[DFT (PBEsol)] Ti2WTa2C5 (space group R-3m), neutral missing Ti atom (v_Ti), supercell size: 40 atoms: density of states within about 0.4 eV of the Fermi level = 0.312 states/eV per atom
[HSE06 hybrid DFT] YFe6Ga6 (space group Immm), neutral Ga vacancy (site 3 of 3), 26-atom cell: density of states within about 0.4 eV of the Fermi level = 0.372 states/eV per atom, spin polarisation near the Fermi level = -11.72 %, net spin moment of the cell = 31.08 μB, largest spin moment on one atom = 2.922 μB